First-principles data

Crystal	Space group	Case	Method	Remark	Result
Zr₂ZnAl	P4/mmm	-	LDA	-	E_f -0.4 eV/atom
SrCaTi₄O₁₀	P1	(100) biaxial strain, ε = -3%	r²SCAN	-	strain energy Es 16.00 meV/atom; average in-plane stress (tensile positive) -6.579 GPa
Cd₄HgSe₂Te₃	R3m	-	r²SCAN	-	calculated minimum vertical band gap 0.323 eV
Li2CdPbO4	Imma	Imma order with 62% unlike pairs	PBEsol	-	E_f -1.3 eV/atom
HgZn₃S₄	P3m1	-	r²SCAN	-	electron band mass 0.16 m_e
Mg₄Ta₂O₉	P321	-	PBEsol	doubtful	electron band mass 1.74 m_e
TaMnSe₅	P2₁/m	-0.75% uniaxial strain parallel to [010]	HSE12s	not the ground state	magnetization M 0.5 μB/atom
KBaAs	P6̄2m	-	PBEsol	-	V/N 34 Å3/atom